Fe2CoNi (Pmmm, No. 47) / PET-OMat-S (machine-learned potential) / average volume per atom: 11.3 Å3/atom